[ωB97X-D3(BJ)] NbI5 + SiH4 → Nb(SiH3)I4 + HI (silylation, gas phase): length of the newly formed Nb–Si bond in the first product = 2.61 Å, MBO(Nb–Si) for the new bond in the first product = 0.93, Hirshfeld atomic charge of niobium in product 1 = 0.41 e, new H–I bond length in the second product = 1.61 Å, Mayer bond index for the H-I bond formed in the second product = 0.99